Calculated properties

1. interstitial Cl in amorphous InGaZnO4 of low density (5.53 g/cm³), at a site where it rests at charge -1 as a chloride ion, with Cl bonded to Ga at 2.37 Å, Zn at 2.43 Å, Fermi level at the conduction band minimum, against ½Cl2: DD-PBE0 (remark: a learned potential made the glass; not checked against measurements; one site in one model) formation energy (charge -1) -1.36 eV
2. N on O's site in amorphous In-Ga-Zn oxide (In:Ga:Zn = 2:2:1), at an O site originally bonded to In at 2.12 Å, Zn at 2.13 Å, In at 2.19 Å, In at 2.25 Å, Fermi level at the conduction band minimum, against ½N2 and ½O2: HSE06 (remark: a learned potential made the glass; not checked against measurements, and a related check on crystals missed; a single hole may be bound too weakly; one site in one model) formation energy (charge 0) 4.70 eV
3. interstitial Cl in amorphous In-Ga-Zn oxide (In:Ga:Zn = 1:1:4), mean over sites, Fermi level at the conduction band minimum, against ½Cl2: r²SCAN (remark: a learned potential made the glass; not checked against measurements) formation energy (charge -1) -1.28 eV
4. CH3CHCH adsorbed on Ni/Si-terminated NiSi(111): RPBE//rev-vdW-DF2 (remark: the same calculation in rev-vdW-DF2 missed its lab check) formation energy (against CH4(g) and H2(g)) 2.41 eV
5. CH2CHC/CoSi(100) with mixed Co/Si termination: rev-vdW-DF2 (remark: this method missed its lab check) formation energy (against CH4(g) and H2(g)) 3.20 eV
6. Cu(111) with adsorbed NH2N: RPBE//rev-vdW-DF2 (remark: the same calculation in rev-vdW-DF2 missed its lab check) formation energy (against NH3(g) and H2(g)) 2.92 eV
7. Ir(111) with adsorbed IrH(PF3): r2SCAN+rVV10//rev-vdW-DF2 (remark: the same calculation in rev-vdW-DF2 missed its lab check; some starts fell apart, so it may be short-lived) formation energy (against Ir(s), HF(g), PH3(g) and H2(g)) -2.59 eV
8. Ni(tmeda)(C2H4)Cl adsorbed on Al/Ni-terminated NiAl(110), tmeda: tetramethylethylenediamine: r2SCAN+rVV10//rev-vdW-DF2 (remark: the same calculation in rev-vdW-DF2 missed its lab check; a bond is so stretched that an adsorbate may be little more than its pieces; some starts fell apart, so it may be short-lived) formation energy (against Ni(s), CH4(g), NH3(g), HCl(g) and H2(g)) 6.64 eV